Task: estimate the r²SCAN result for tetragonal Na2InAlSe4 [I-4].
Answer: E_f -1.12 eV atom⁻¹